1. InAl4P3As2 [Imm2], -3.6% biaxial strain in the (001) plane: HSE06 calculated Eg^dir 2.279 eV, E_strained − E_unstrained 23.73 meV atom⁻¹, direction-averaged in-plane stress σip (positive for tension) -4.891 GPa
2. BaCaMo4O8 [Amm2]: HSE06 density of electronic states g(E) within roughly 0.4 eV on either side of the Fermi level 0.186 states/eV per atom